Computed values

| compound | space group | system | method | remark | electron mobility in the photodiode [cm²/(V s)] | μ_h (photodiode) [cm²/(V s)] |
|---|---|---|---|---|---|---|
| BiZrO4 | P-1 | - | AMSET (on r²SCAN's bands) | - | 21.7 | 2.7 |
| GeSiSe3 | C2/m | wavelength: 940, thickness: 600, diameter: 5, bias: 1.2, gap: HSE06, bands: hse06, shift: -0.94 | AMSET (on HSE06's bands) | with an input set by hand | 107.2 | 20.9 |
| SiSe2 | P21/c | - | AMSET (on r²SCAN's bands) | - | 51.5 | 11.0 |
| LaSbS3 | P21/c | - | AMSET (on r²SCAN's bands) | - | 7.1 | 17.5 |
| ZnAlON | Pmc21 | - | AMSET (on r²SCAN's bands) | - | 224.7 | 32.2 |
| Cd4TeS3 | P-43m | wavelength: 670, thickness: 2500, diameter: 30, bias: 5, gap: HSE06, bands: semilocal | AMSET (on r²SCAN's bands) | - | 361.2 | 23.1 |
| TlTeI3 | P1 | - | AMSET (on r²SCAN's bands) | - | 1.0 | 1.2 |
| Ca2CdSb2 | Pnma | - | AMSET (on r²SCAN's bands) | - | 60.3 | 99.0 |
| Ba5Bi2O2 | Cc | wavelength: 850, thickness: 1500, diameter: 30, bias: 3, gap: HSE06, bands: hse06 | AMSET (on HSE06's bands) | - | 62.2 | 64.7 |
| δ-RbPbI3 | - | - | AMSET (on r²SCAN's bands) | - | 6.6 | 2.4 |
| Sr7SiN6 | Pbcn | - | AMSET (on r²SCAN's bands) | - | 81.3 | 1.9 |
| Pb4SiS6 | Cc | - | AMSET (on r²SCAN's bands) | - | 18.3 | 3.9 |